At the rev-vdW-DF2//r2SCAN+rVV10 level, the reaction WCl5 → WCl3* + Cl* + Cl* (in which further bonds part too) on pristine Ru(0001) (1.01 nm² cell) (remark: not checked against measurements; other bonds change too) shows a reaction energy with the products still adsorbed, referenced to the separated reactants of -5.42 eV.